Computed values

- La3(CN2)4I [P21/m]: r2SCAN+rVV10 magnetization M 0.00 μ_B/atom
- AuLa2LiO6 [P2_1/c, monoclinic]: DFT-PBE magnetization M 0.00 μ_B/atom
- NdLi [Pm-3m, cubic]: DFT-r2SCAN (remark: 4f moments left out; the magnetic order is undecided) magnetization M 0.26 μ_B/atom
- AuKI3 [C2/m, monoclinic]: r2SCAN+rVV10 magnetization M 0.00 μ_B/atom
- Li3Si [P2/m, monoclinic]: DFT-PBE magnetization M 0.00 μ_B/atom
- HfCo3 [Fm-3m]: DFT-r2SCAN magnetization M 1.07 μ_B/atom [measured: HfCo3 (C15, Fd-3m): saturation moment per atom 0.09 μB]
- ScHTe [P-6m2, hexagonal]: r2SCAN+rVV10 magnetization M 0.00 μ_B/atom
- Fe2P-type HfO2: DFT-r2SCAN magnetization M 0.00 μ_B/atom
- AgSO4 [P-1, triclinic]: r2SCAN+D4 magnetization M 0.00 μ_B/atom
- Ce3In [Pm-3m]: DFT-r2SCAN magnetization M 1.19 μ_B/atom
- ZrH3 [Pm-3n]: DFT-PBE magnetization M 0.00 μ_B/atom
- HfOF2 [I4_122, tetragonal]: r2SCAN+rVV10 magnetization M 0.00 μ_B/atom